First-principles data

crystal & space group & theory & aggregate shear-wave velocity V$_{S}$ [km/s] & Θ$_{D}$ (elastic) [K] \\
\hline
orthorhombic ZnMgSi$_{2}$O$_{6}$ & I222 & SevenNet-0 (machine-learned potential) & 3.376 & 466.2 \\
triclinic Ba$_{3}$As$_{5}$PN$_{8}$O$_{6}$ & P1 & SevenNet-0 (machine-learned potential) & 2.443 & 326.4 \\
monoclinic AuK$_{2}$Rb$_{2}$ICl$_{2}$ & P2/m & PBEsol & 1.397 & 138.5 \\
rhombohedral ordered CrTe$_{0.75}$Se$_{1.25}$ & R3 & SevenNet-0 (machine-learned potential) & 2.394 & 287.5 \\
monoclinic ordered KTe$_{0.5}$S$_{1.5}$ & Cc & r2SCAN & 1.812 & 189.8 \\
orthorhombic PtNiPd$_{8}$ & Cmmm & EAM (force field) & 2.086 & 288.0 \\
monoclinic SnLi$_{2}$Cs$_{2}$O$_{4}$ & C2/m & PBEsol & 2.464 & 332.9 \\
orthorhombic ordered Sn$_{0.25}$Ge$_{0.125}$Si$_{0.625}$ & Pmm2 & HSE06 & 3.644 & 418.1 \\
MgZn5CdS7 & Cm & PBEsol & 2.660 & 325.1 \\
tetragonal TaCeSbO & P4/nmm & PBEsol & 2.401 & 296.1 \\
monoclinic Cu$_{2}$Y$_{2}$Mg$_{2}$As$_{3}$P & Cm & MACE-MPA-0 (machine-learned potential) & 2.677 & 323.9 \\
Y4GaN5 & Immm & PBEsol & 3.722 & 519.3 \\
Zn3Al3SbAs2Se3 & Cm & PET-MAD-S 1.6 (machine-learned potential) & 2.678 & 307.7 \\
In2STeSe & Cc & PET-OMAD-S+D3(BJ) (machine-learned potential) & 1.774 & 194.0 \\
monoclinic Be$_{2}$Si$_{2}$PAs$_{3}$ & C2 & PBEsol & 4.032 & 505.1 \\
monoclinic Zn$_{2}$MgPbSe$_{2}$Te$_{2}$ & Cm & r2SCAN & 1.560 & 171.8 \\
monoclinic Cu$_{10}$NiCo & C2/m & EAM (force field) & 2.476 & 363.7 \\
orthorhombic Al$_{2}$Co$_{2}$SiGe & Imma & SevenNet-l3i5 (machine-learned potential) & 2.475 & 346.3 \\
monoclinic CdMgSi$_{2}$Sb$_{2}$As$_{2}$ & C2 & PET-OMAD-S (machine-learned potential) & 2.205 & 246.5 \\
CaPb4Se3S2 & Cm & PBEsol & 2.045 & 226.4 \\
orthorhombic Ni$_{4}$La$_{2}$AsPN$_{2}$ & Amm2 & SevenNet-l3i5 (machine-learned potential) & 2.651 & 365.6 \\
orthorhombic ZnHg$_{2}$CdTeS$_{3}$ & Amm2 & Stillinger-Weber (force field) & 2.075 & 234.0 \\
tetragonal Zn$_{2}$PtNiSr$_{4}$N$_{2}$ & I4/mmm & PET-OMat-S (machine-learned potential) & 2.153 & 255.1 \\
hexagonal Zn$_{2}$Sc & P6/mmm & PBEsol & 3.144 & 405.8 \\